| Compound | Space group | Case | Method | Remark | Result |
|---|---|---|---|---|---|
| rock-salt MgO with 2 Be for Mg in 16 formula units | - | one quasi-random cell, (111) film clamped to the lattice of VN, space group P1, pseudocubic axes a ≤ b ≤ c | PBEsol | not checked against measurements | lattice constant a 4.122 Å; lattice constant b 4.122 Å; lattice constant c 4.123 Å; volume per formula unit 17.50 Å³; largest deviation of a cell angle from 90° 1.3 degrees |
| hydroxylated monoclinic HfO2(-111), with 2.3 terminal OH and 2.3 bridging OH per nm² | - | Si atom (bonded to 3 O and C, and to O of the surface) of intact adsorbed SiPh(OMe)3, coverage 0.76 per nm² | r2SCAN on r2SCAN+rVV10 geometries | - | Bader charge of Si (ground state) 3.10 e; Bader charge of Si (with the core hole, counting its charge) 2.88 e; adsorbate's gain of Bader electrons with the core hole (which overstates the charge transfer) 0.27 |
| ZnSe | F-43m, #216 | extrinsic stacking fault (ESF) on (111), periodic images 52 Å apart | TASK on r2SCAN geometries | not checked against measurements; a shift away from the gap comes only from the repetition | calculated band gap narrowing -0.006 eV; valence band edge relative to the perfect crystal's 0.005 eV; conduction band edge relative to the perfect crystal's 0.010 eV |
| lone K atom on a substrate-free pristine GaSe single layer | - | - | r2SCAN+rVV10 | this method missed its lab check | binding energy (at its deepest site, against the free atom, positive if bound) 1.11 eV; energy relative to the free atom (at the transition state for passing through) 1.86 eV; energy relative to bulk K (at its deepest site) -0.19 eV; energy relative to bulk K (at the transition state for passing through) 2.78 eV |
| InCl3 on the bare (001) surface of TiSi2 in the C54 structure | - | molecular adsorption, coverage 0.64 nm⁻² | r2SCAN+rVV10 | partly dissociated, with a bond stretched by over 18%; the thin slab distorts; the surface is metastable, as it has a lower form; at best metastable, as a reacted form is lower in r2SCAN+rVV10 | net Bader charge on the adsorbate -1.01 e; work function change on adsorption 1.00 eV |
| bond scission of adsorbed MoI2 that gives MoI* and I* on molybdenum (111) | - | - | harmonic transition-state theory on optB88-vdW//rev-vdW-DF2 | the same calculation in rev-vdW-DF2 missed its lab check on barriers | log10 of the forward rate constant in s⁻¹ (200 °C) 8.8; log10 of the forward rate constant in s⁻¹ (300 °C) 9.4; log10 of the forward rate constant in s⁻¹ (400 °C) 9.8; log10 of the backward rate constant in s⁻¹ (300 °C, per site at unit coverages) 8.9 |
| zinc-blende GeSi | - | point defect Zn(Ge), ordered host, 1×10²⁰ defects per cm³ in charge state -2, excluding free-carrier scattering | r2SCAN + T-matrix and Boltzmann transport | this method missed its lab check on dopants that give free carriers; the real, disordered material conducts heat much less well | lattice thermal conductivity at 200 K 128 W/(m K); lattice thermal conductivity at 400 K 69.7 W/(m K); lattice thermal conductivity at 600 K 48.5 W/(m K) |
| metathesis reaction MoI4 + SiH2Cl2 → MoClI3 + SiH2ClI in the gas phase | - | - | r2SCAN-D4//ωB97X-D3(BJ) | not checked against measurements | activation enthalpy at 298 K (from separated reactants, triplet path) 86.7 kJ/mol |
| fluorinated m-ZrO2(001), with 7.5 bridging F per nm², after adsorbing 7.5 HF per nm² | - | lateral cell area of 1.07 nm² | HSE06//r2SCAN+rVV10 | a rebuilt layer, which a real surface needn't reach | highest occupied level of the slab's upper half (relative to vacuum) -8.84 eV; lowest unoccupied level of the slab's upper half (relative to vacuum) -3.32 eV |
| (01-12) GaF3 at the fivefold site | - | reaction Ga(CH3)3* → Ga vacancy + Ga(CH3)3(g) at a top Ga atom (originally bonded to 5 F), lateral cell area of 2.01 nm² | ωB97M-V//r2SCAN+rVV10 | not checked against measurements; a state may be metastable | desorption energy of the etch product 1.99 eV |
| amorphous In-Ga-Zn-O (In:Ga:Zn = 1:2:1) | - | O atom (bonded to 3 Ga; 3.54 Å from the defect) at an O vacancy holding one H (charge -1; as H on metal; the missing O was bonded to 2 In and 1 Ga; nearest metals Ga at 1.6 Å, In at 1.9 Å, In at 2.3 Å, In at 3.2 Å and Zn at 3.3 Å) | r2SCAN | not checked against measurements; a learned potential made the glass; metals trap two of the electrons, and in HSE06 such forms are almost never as stable as charge +1; without the cell's charged background, about 0.2 eV higher per unit of positive charge; with the core hole its sign may differ | initial-state O 1s binding-energy shift (relative to its element's mean in the defect-free film) 0.23 eV; initial-state O 1s binding-energy shift (relative to the same atom without the defect) 0.45 eV |
| amorphous Si3N4, surface groups: 4.3 NH2/nm² + 4.3 NH/nm² | - | reaction [C2H3O2]* + Mo(NMe2)4 → NMe2* + [C2H3O2]Mo(NMe2)3 (Mo(NMe2)4 = tetrakis(dimethylamido)molybdenum) at a full inhibitor layer of acetic acid (bound by AcOH + NH2* → C2H3O2* + NH3; 4.3 per nm²), less one molecule per cell,, 1.16 nm² surface unit cell, gas-phase pressure of 10 Pa | transition-state theory on HSE06-D3(BJ)//r2SCAN+rVV10 | not checked against measurements; an unconfirmed saddle; its edge-sharing tetrahedra may be unusually reactive; one patch of a glass that a learned potential made; the slab has a lower form; with estimated vibrations | log10 of the rate constant of the reaction from the adsorbed state in s⁻¹ (250 °C) -15.2 |
| InGaZnO4 (amorphous, quench rate = 270 K/ps) | - | H atom (of a hydroxyl; nearest O at 0.973 and 2.20 Å; its O has In at 2.12 Å (which has 5 O), Zn at 2.17 Å (5 O), In at 2.37 Å (6 O)) at interstitial H (charge +1; as a hydroxyl; nearest metals Ga at 2.6 Å, Zn at 2.7 Å, In at 2.7 Å, In at 3.0 Å and In at 3.0 Å) | LAK on r2SCAN geometries | such values missed their lab check, which had only other elements; a learned potential made the glass; includes a lasting rearrangement of the glass | quadrupole coupling C_Q of ²H 0.273 MHz; field-gradient asymmetry η 0.01 |
| pseudomorphic Ru/Pd(111) | - | - | r2SCAN+rVV10 | - | biaxial misfit strain (positive if stretched) (against its own hcp (0001)) 2.0 % |
| the gas-phase ion-pair formation e⁻ + ZnMe(NHMe) → ZnMe⁻ + NHMe⁺ (rearranged) + e⁻ | - | - | PBE0-D3(BJ)//ωB97X-D3(BJ) | not checked against measurements | thermochemical threshold energy at 0 K 8.43 eV |
| an isolated pair of neutral Mn and Cu atoms | - | lowest electronic state found, spin-unrestricted | scalar-relativistic r2SCAN | - | net number of unpaired spins (0.7 Å apart) 2; net number of unpaired spins (0.8 Å apart) 2; net number of unpaired spins (0.9 Å apart) 2; net number of unpaired spins (1 Å apart) 2; net number of unpaired spins (1.1 Å apart) 2; net number of unpaired spins (1.2 Å apart) 4 |
| aqueous [Co(NH3)2(H2O)4]²⁺ | - | octahedral, quartet | ωB97M-V/SMD//B3LYP-D4 with no outer waters | - | Wiberg bond order from Co to ammonia 0.22; lowest Wiberg bond order from Co to water 0.14; highest Wiberg bond order from Co to water 0.15 |
| SiClN(C(CH3)(NCH(CH3)2))(CH(CH3)2) adsorbed on Co/Si-terminated CoSi(100) | - | - | RPBE//rev-vdW-DF2 | the same calculation in rev-vdW-DF2 missed its lab check | formation energy (against CH4(g), NH3(g), SiH4(g), HCl(g) and H2(g)) 7.54 eV |
| Cu | Fm-3m, #225 | B_i–S_Cu defect pair, 108-atom host supercell, defects separated by 3.45 Å, no host atom adjacent to both, 6 copper atoms next to the boron | r2SCAN | not checked against measurements; the lone B has another site of nearly the same energy | binding energy (positive if they attract) 0.016 eV |
| GaAs (F-43m) with 6.25% of the As atoms replaced by Si (1.4×10²¹ cm⁻³) | - | neutral dopants arranged periodically, fixed undoped r2SCAN cell, without spin-orbit interaction | HSE06 on r2SCAN geometries | not checked against measurements | Fermi level below the valence band edge (undoped host with as many holes in jellium) 0.358 eV |
| (3 NH2 + 1 NH3) per 4 top Al atoms on AlN(0001) | - | reaction N-H* + MoO2Br2 → N-MoOBr2(OH)*, lateral cell area: 1.00 nm² | ωB97M-V//r2SCAN+rVV10 | r2SCAN+rVV10 missed its lab check on barriers; a lower path may exist; a proton moves first, over the path's highest saddle; other bonds change too; the polar slab has an unscreened field | transition-state energy (relative to the separated reactants, after a proton's move) -0.49 eV |
| amorphous In-Ga-Zn oxide (In:Ga:Zn = 2:3:1) | - | Zn atom (neighbours O at 1.88, 1.91, 2.09 and 2.18 Å; nearest metal Ga at 2.90 Å; 5.64 Å from the defect) at an O vacancy holding one H (charge 0; as H on metal; the missing O was bonded to 1 In and 2 Ga; nearest metals In at 2.0 Å, Zn at 2.2 Å, In at 3.1 Å, Ga at 3.2 Å and Ga at 3.2 Å) | HSE06 on r2SCAN geometries | not checked against measurements; a learned potential made the glass; the isotropic part lacks core polarization; this form is never the stable one in HSE06 | isotropic ⁶⁷Zn hyperfine coupling 32.0 MHz; principal ⁶⁷Zn hyperfine value (smallest in size) 22.3 MHz; principal ⁶⁷Zn hyperfine value (middle in size) 30.0 MHz; principal ⁶⁷Zn hyperfine value (largest in size) 43.8 MHz |
| perovskite CaTiO3 with 1 Y for Ti and 1 Nb for Ti in 8 formula units | - | lowest arrangement found, stress-free, space group P1, pseudocubic axes a ≤ b ≤ c, single domain at 0 K and fixed strain | r2SCAN+rVV10 with PBEsol's Born charges and ε∞ | this method missed its lab check; seems to include a switch that may be irreversible; the cell is polar, so this may be a frozen ferroelectric's response; r2SCAN+rVV10 overestimates undoped CaTiO3's permittivity | permittivity between fields of ±1 MV/cm (along a) 163; polarization induced by 1 MV/cm (along a, in the stiffer sense) 8.12 μC/cm²; energy density stored at 1 MV/cm (along a, in the stiffer sense) 3.33 J/cm³; polarization induced by 1 MV/cm (along a, in the softer sense) 20.60 μC/cm²; energy density stored at 1 MV/cm (along a, in the softer sense) 8.50 J/cm³ |
| NiSi | Pnma, #62 | cleavage fracture on (100) planes, MnP-type structure, axes b < a < c, cut between atomic planes 0.87 Å apart, with Ni outermost on one side and Si on the other, reconstructed in a cell of 5.56 × 6.69 Å | PBEsol on rescaled r2SCAN geometries | not checked against measurements; may be of another magnetic state | relaxed work of separation (both faces together, for the lowest structure found in r2SCAN) 4.42 J/m² |
| SiO2 on Si(001) (model 2) | - | Si atom (bonded to 1 H at 1.49 Å, 1 O at 1.63 Å and 2 Si at 2.29 to 2.32 Å; bonded to the added H; 2.3 Å into the Si from the interface) at an O vacancy with added H (charge 0; spin moment 1 μB; 1.1 Å into the Si from the interface) in a stack | HSE06 | one small model of the interface; the passivant doesn't stay bonded at the defect | intrinsic-atomic-orbital (IAO) charge of Si (ground state) 0.61 e |
| initially bare Si(100), with buckled dimers (p(2×2)), after adsorbing 5.1 Cl per nm² | - | 1.18 nm² cell | r2SCAN+rVV10 | from a provisional projection | mean ICOHP of the intact back bonds to Si before the modification (surface Si bonded to 1 Cl of the added atoms) -5.59 eV; mean ICOHP of the intact back bonds to Si after the modification (surface Si bonded to 1 Cl of the added atoms) -5.29 eV |
| 4H-SiC(0001) with 3.1 F atoms/nm² in place of OH in an initial monolayer of one OH per surface Si | - | removal of one surface atom as SiF(g), lateral cell area of 0.98 nm² | rev-vdW-DF2//r2SCAN+rVV10 | not checked against measurements; an upper bound; on the hexagonally stacked one of this polytype's two terraces; the starting surface has a lower form | removal energy (at the easiest site found, with any ligands taken from the surface) 9.32 eV |
| the reaction Ru(Me-amd)2(CO)2* → Ru(Me-amd)(CO)2* + Me-amd* on Ru(10-15) | - | Me-amd: N,N'-dimethylacetamidinate | r2SCAN+rVV10//rev-vdW-DF2 | the same calculation in rev-vdW-DF2 missed its lab check | activation barrier from the adsorbed reactant 0.12 eV; energy of the transition state relative to the gas-phase reactant -6.32 eV |
| Lu-substituted wurtzite AlN (16.7% cation-site substitution) | - | (0001) thin film, in-plane biaxial strain -2%, one Al40Lu8N48 quasirandom supercell, homogeneous ferroelectric switching along the path through the planar h-BN-like configuration | HSE06 on r2SCAN+rVV10 geometries | - | calculated band gap (at the transition state) 3.55 eV |
| gas-phase reaction MgCp2(PH3) → MgCp2 + PH3 | - | - | ωB97M-V//PBE0-D3(BJ) | not checked against measurements; a ligand is only loosely held | bond dissociation enthalpy at 298 K 6.5 kJ/mol; Gibbs energy of reaction at 298 K and 1 bar -18 kJ/mol; Gibbs energy of reaction at 500 K and 1 bar -39 kJ/mol; Gibbs energy of reaction at 700 K and 1 bar -59 kJ/mol |
| an O vacancy near the interface of amorphous Al2O3 on amorphous In3GaZn2O8 | - | 6.8 Å into the amorphous In3GaZn2O8 from interface 1, at a site bonded to 1 Ga + 1 In + 2 Zn | HSE06 | one site in one model; includes a wider rearrangement of the stack; not converged with the cell's size; an unsure charge correction; a lower structure may be missing; this method missed its lab check | effective correlation energy U (charge +1) -0.44 eV |
| S_Zr defect in a free-standing 1T-ZrS2 monolayer | - | - | HSE06 | an unsure charge correction; such values missed their lab check | transition level above valence band (+2/0) 0.28 eV; transition level below conduction band (+2/0) 1.77 eV; transition level relative to the vacuum level (+2/0) -6.83 eV |